With MACE-MPA-0 (machine-learned potential), we obtain for BaMoNiO6Sr (No. 216) (remark: doubtful: the cell and its end members may not have kept one structure) an alloy formation enthalpy from the Fm-3m parent compounds Ba2NiMoO6 and Sr2NiMoO6 of 6.288 meV/atom.